First-principles data

Ga5InP5As (space group P3m1), neutral Ga_As, 48-atom cell by PBE -> computed HOMO-LUMO gap 0.000 eV
TiO2 (space group Fd-3m), neutral O vacancy, 24-atom cell by GFN1-xTB (tight binding) -> computed HOMO-LUMO gap 1.564 eV
ScGe2SbTe5 (space group P3m1), Ti_Sc, 1 in 4 by rev-vdW-DF2 -> computed HOMO-LUMO gap 0.000 eV
Al2BAs3 (space group P3m1), Si_As (next to 1 B), 1 in 12 by PBE+D3(BJ) -> computed HOMO-LUMO gap 0.000 eV
Ga4Te2SeS (space group P3m1), Sn_Ga (site 4 of 4), 6.25% Sn by PBEsol+D3(BJ) -> computed HOMO-LUMO gap 0.000 eV
ordered MoS1.5Se0.5 (space group P3m1), P_S (site 1 of 3), 16.7% P by PBE+D3(BJ) -> computed HOMO-LUMO gap 0.000 eV
Ga4PAs2Sb (space group R3m), Ge substituting for Sb, 1 in 4 by PBEsol (remark: doubtful: the moment doesn't fit the electron count, so bands are partly filled on this k-mesh) -> computed HOMO-LUMO gap 0.000 eV
TiSSe, 2D sheet by optB86b-vdW -> computed HOMO-LUMO gap 0.000 eV
ordered Ga0.25Al0.75As (space group R3m), Pb_Al (site 3 of 3), 1 in 12 by LDA -> computed HOMO-LUMO gap 0.000 eV
CuAu-ordered InAgSe2, neutral F_i, 32-atom cell by PBE+D3(BJ) -> computed HOMO-LUMO gap 0.000 eV
Ga5InAs6 (space group P1), neutral v_As (site 4 of 6), 24-atom cell by r²SCAN -> computed HOMO-LUMO gap 0.000 eV
HfGeTe4 (space group Cmc21), neutral Ge vacancy, 36-atom cell by PBE (remark: doubtful: the moment doesn't fit the electron count, so bands are partly filled on this k-mesh) -> computed HOMO-LUMO gap 0.000 eV
ordered Sn0.25Si0.25Ge0.5 (space group P-4m2) by PBE -> computed HOMO-LUMO gap 0.000 eV
ordered InAs0.5Sb0.5 (space group R3m) by PBE+D3(BJ) -> computed HOMO-LUMO gap 0.000 eV
ordered HgS0.75Te0.25 (space group P-4m2), Bi_Hg (next to 4 S), 6.25% Bi by PBEsol -> computed HOMO-LUMO gap 0.000 eV
AlGa5As5Sb (space group P3m1), Ge_As (site 1 of 5), 20% Ge by PBE -> computed HOMO-LUMO gap 0.000 eV
Mg4Hg2Se3Te3 (space group P3m1) by PBE+D3(BJ) -> computed HOMO-LUMO gap 0.000 eV
GaIn2PAs2 (space group Imm2), neutral As_P, 30-atom cell by PBEsol -> computed HOMO-LUMO gap 0.000 eV
Ti2Si3C5 (space group P3m1), Nb_Ti (site 1 of 2), 25% Nb by LDA -> computed HOMO-LUMO gap 0.000 eV
ordered In0.5Ga0.5As (space group Pm), neutral As_i, 32-atom cell by PBEsol -> computed HOMO-LUMO gap 0.000 eV
Si2GeSn (space group P-4m2), Mg substituting for Sn, under +2% of biaxial strain in the (001) plane, 25% Mg by PBE0 (remark: doubtful: the moment doesn't fit the electron count, so bands are partly filled on this k-mesh) -> computed HOMO-LUMO gap 0.000 eV, total spin magnetic moment of the cell 1.249 Bohr magnetons, largest on-site spin moment 0.105 Bohr magnetons
NbTaAsP (space group Cm), neutral v_Nb (next to 4 As and 2 P), 36-atom cell by PBE -> computed HOMO-LUMO gap 0.000 eV
Al2Ga4P5Sb (space group P1), neutral v_P (site 4 of 5), 24-atom cell by PBE -> computed HOMO-LUMO gap 0.000 eV
Mo2SeTe3 (space group P3m1), Bi substituting for Te (site 2 of 3), 16.7% Bi by PBE -> computed HOMO-LUMO gap 0.000 eV